3C-silicon carbide, magnesium atom occupying a silicon lattice site (Mg_Si), 3C host, spin-1 defect in charge state 0, symmetry close to C_3v
functional: r²SCAN on HSE06 geometries
remark: such values missed their lab check; not corrected for spin contamination
spin-spin contribution to the zero-field splitting D: 1589 MHz
unsigned ZFS E value (electron spin dipolar term only): 0.00 MHz

cubic diamond (carbon), substitutional magnesium neighboring substitutional oxygen (Mg_C–O_C), q = 0, S = 1, approx. Cs point group
functional: hybrid DFT (HSE06)
remark: such values missed their lab check; the ground state is unsure; not corrected for spin contamination
spin-spin contribution to the zero-field splitting D: -3112 MHz
unsigned ZFS E value (electron spin dipolar term only): 253 MHz